Computed values

With PBEsol on HSE06 geometries, we obtain for interstitial Ta in zinc-blende GaAs (F-43m) (charge +1, spin 1, about C3v symmetry, nucleus: As with 4 Ga at 2.38 to 2.46 Å, 5.08 Å from the atom with the most spin, mean of 3 alike) an arsenic-75 quadrupolar coupling constant CQ of 42.2 MHz and a ∫(ρ↑ − ρ↓) dV over the atom's Voronoi cell of 0.011 electrons.